Simulation summary

SiGe (space group Cm), S substituting for Ge (site 5 of 5), 1 in 15 by PET-OMat-S (machine-learned potential) → substitutional energy 1.30 eV
orthorhombic SnGe<sub>7</sub> (space group Pmm2, No. 25), As<sub>Sn</sub> defect, 1 in 4 by PET-OMat-S (machine-learned potential) → substitutional energy 0.00 eV
TiSSe (space group P-3m1), Br substituting for S, 1 in 8 by rev-vdW-DF2 → substitutional energy -0.19 eV
MgCdHgS3 (space group P3m1), Ga substituting for Hg, 1 in 4 by PBE+D3(BJ) (remark: doubtful: it includes the strain energy of another functional's geometry) → substitutional energy -0.41 eV
Hf4C3N (space group Pm-3m), P substituting for C, 1 in 12 by GGA-PBEsol (remark: doubtful) → substitutional energy 1.10 eV
inverse Heusler Mn2CoGe (space group F-43m), Mo substituting for Mn (next to 4 Co and 4 Mn), 1 in 16 by GGA-PBEsol (remark: doubtful) → substitutional energy 0.46 eV
t-selenium, As<sub>Se</sub> defect, 1 in 27 by rev-vdW-DF2 (remark: doubtful: it includes the strain energy of another functional's geometry) → substitutional energy 0.23 eV
monoclinic GaIn<sub>2</sub>Sb<sub>3</sub> (space group Cm, No. 8), Sn<sub>Ga</sub> defect, 1 in 5 by GGA-PBE (remark: doubtful: it includes the strain energy of another functional's geometry) → substitutional energy 0.37 eV
orthorhombic MgCdBr<sub>2</sub>I<sub>2</sub> (space group Pmm2, No. 25), Te<sub>I</sub> defect (next to 2 Cd), 1 in 8 by PET-OMat-S+D3(BJ) (machine-learned potential) → substitutional energy 1.86 eV
tetragonal Pd<sub>2</sub>CaGe<sub>2</sub> (space group I4/mmm, No. 139), Pb<sub>Ge</sub> defect, 1 in 10 by LDA (remark: doubtful: it includes the strain energy of another functional's geometry) → substitutional energy 0.98 eV
trigonal Ti<sub>3</sub>Sr<sub>2</sub>BaO<sub>9</sub> (space group P-3m1, No. 164), Ti-site vanadium (site 1 of 2), 1 in 9 by GGA-PBE → substitutional energy 2.26 eV
gamma-copper(I) iodide, Se<sub>I</sub> defect, 1 in 16 by MACE-MPA-0+D3(BJ) (machine-learned potential) → substitutional energy 0.37 eV
HfSn2S5Se (space group P3m1), Te substituting for Se, 1 in 4 by r²SCAN (remark: doubtful: it includes the strain energy of another functional's geometry) → substitutional energy 0.81 eV
Heusler Pd<sub>2</sub>LiGe (space group Fm-3m, No. 225), Au<sub>Pd</sub> defect, 1 in 16 by LDA (remark: doubtful: it includes the strain energy of another functional's geometry) → substitutional energy 0.73 eV
trigonal Ga<sub>2</sub>PAs (space group P3m1, No. 156), In<sub>Ga</sub> defect (site 1 of 6), 1 in 18 by PBE+D3 (remark: doubtful: it includes the strain energy of another functional's geometry) → substitutional energy 0.47 eV
Ti2HfCN2 (space group I4/mmm), Sn substituting for Ti, 1 in 10 by MACE-MPA-0 (machine-learned potential) → substitutional energy 5.52 eV